Calculated properties

## LiCdGe in No. 14, (011)-oriented surface
DFT (r2SCAN) results
γ_surf: 0.5 J m⁻²

## Cu8InGa7O16 in No. 1, (110)-oriented surface
DFT (r2SCAN) results
remark: may be polar
γ_surf: 0.8 J m⁻²

## Y2Ir6B in Fm-3m, (111) surface
DFT (r2SCAN) results
γ_surf: 2.2 J m⁻²

## CaZnSi in P63/mmc, (0001) surface
DFT (r2SCAN) results
γ_surf: 1.0 J m⁻²

## TiV2B4 in Immm, (114) surface
DFT (r2SCAN) results
γ_surf: 3.6 J m⁻²

## SrAcIn in No. 194, (11-24)-oriented surface
DFT (r2SCAN) results
γ_surf: 0.7 J m⁻²

## orthorhombic LaScO3, (101)-oriented surface
r2SCAN+rVV10 results
γ_surf: 1.6 J m⁻²

## Sc3MgAg4 in No. 166, (01-18)-oriented surface
DFT (r2SCAN) results
γ_surf: 1.2 J m⁻²

## ordered Sn0.5Ge0.5O2 in No. 14, (010)-oriented surface
DFT (r2SCAN) results
γ_surf: 1.3 J m⁻²

## CaTl2Bi in No. 123, (112)-oriented surface
r2SCAN+rVV10 results
γ_surf: 0.6 J m⁻²

## ZrFeIr in No. 74, (211)-oriented surface
DFT (r2SCAN) results
γ_surf: 2.3 J m⁻²

## Sr4Te3 in No. 166, (0001)-oriented surface
vdW-DF3-opt2 results
γ_surf: 0.5 J m⁻²

## RuZn6 in Fm-3m, (331) surface
DFT (r2SCAN) results
γ_surf: 1.4 J m⁻²

## SnTaNbO6 in Cm, (001) surface
DFT (r2SCAN) results
remark: may be polar
γ_surf: 0.4 J m⁻²

## LaGe in No. 63, (021)-oriented surface
r2SCAN+rVV10 results
γ_surf: 0.9 J m⁻²

## Sc2Hf4SnSb in Amm2, (001) surface
DFT (r2SCAN) results
γ_surf: 0.9 J m⁻²

## MgBeSn2As4 in No. 121, (112)-oriented surface
r2SCAN+rVV10 results
remark: may be polar
γ_surf: 1.0 J m⁻²

## CrGe2 in No. 180, (10-12)-oriented surface, ISPIN = 1
DFT-PBEsol results
γ_surf: 1.4 J m⁻²

## Cu16Cd7CoSn8Te16S16 in No. 42, (111)-oriented surface
r2SCAN+rVV10 results
γ_surf: 0.5 J m⁻²

## CdGaSbTe in No. 160, (01-15)-oriented surface
r2SCAN+rVV10 results
remark: may be polar
γ_surf: 0.6 J m⁻²

## Pb2V3O9 in No. 9, (010)-oriented surface
r2SCAN+U results
γ_surf: 0.5 J m⁻²

## Cd3InSbTe3 in No. 160, (11-20)-oriented surface
r2SCAN+rVV10 results
γ_surf: 0.4 J m⁻²

## AcGaN in R-3m, (01-12) surface
DFT (r2SCAN) results
γ_surf: 1.0 J m⁻²

## SrPt3Al2 in No. 191, (11-21)-oriented surface
DFT (r2SCAN) results
γ_surf: 1.4 J m⁻²